DFT results

BEEF-vdW against the same mixture predicts that tetragonal RhCaSi (P4/nmm) (compare: mixture) has a BEEF-vdW decomposition energy ΔE_d (compound minus competing-phase mixture) of 16 meV/atom. r2SCAN gives rhombohedral ordered Ga1.5Al0.5O3 (R3) a shallow-donor binding energy in the hydrogenic effective-mass approximation of 29.39 meV, an effective Bohr radius of a hydrogenic donor of 18.6 Å and an ε_static (point-charge screening) of 13.1. r2SCAN+rVV10 gives the (0001) surface of YOF (R-3m) a semilocal ionization energy of 6.90 eV and a semilocal electron affinity χ = E_vac − E_C of 1.56 eV. r2SCAN gives tetragonal IrNi3Nd2P4 (P-4m2) a density ρ of 8.47 g/cm^3, an energy relative to the most stable decomposition products of 83 meV/atom and a Fermi-level density of states of 0.40 per eV per atom.